Computed values

With DFT-PBEsol, we obtain for Cu₄Ag₂Al₉ in C2/m a density of states within about 0.4 eV of the Fermi energy of 0.325 states/eV per atom.
Calculations on Sn₂CdS₃ in I4/mmm (I4mm site ordering) with DFT-PBEsol yield a density of states within about 0.4 eV of the Fermi energy of 0.101 states/eV per atom and a ΔE relative to the I4/mmm configuration of 0.000 meV atom⁻¹.
Calculations on indium antimonide (InSb) in Cmcm (pressurized to 1 GPa) with DFT-HSE06 yield a density of states within about 0.4 eV of the Fermi energy of 0.313 states/eV per atom.
Calculations on TiRhCoCd in I-4m2 (on the lattice of TiRhCoIn) with HISS yield a density of states within about 0.4 eV of the Fermi energy of 0.164 states/eV per atom.
Calculations on Sr₄Ru₂CoNiSi₄ in P1 with DFT-PBEsol yield a density of states within about 0.4 eV of the Fermi energy of 0.615 states/eV per atom.
Calculations on ScNi₃Ga₂ in P6₃/mmc (uniaxial strain ε = -3% along [0001]) with DFT-PBEsol yield a density of states within about 0.4 eV of the Fermi energy of 0.502 states/eV per atom, a ΔE vs. the undeformed cell of 6.278 meV atom⁻¹ and a uniaxial stress σ (positive in tension) of -5.324 GPa.
Calculations on In₆AlP₃As₄ in R3m (pressurized to 2 GPa) with DFT-r2SCAN yield a density of states within about 0.4 eV of the Fermi energy of 0.393 states/eV per atom.
With DFT-PBEsol, we obtain for NbInF₃ in Pm3̄m (remark: doubtful: a missing or small moment may come from starting with too little spin, or none) a density of states within about 0.4 eV of the Fermi energy of 1.068 states/eV per atom.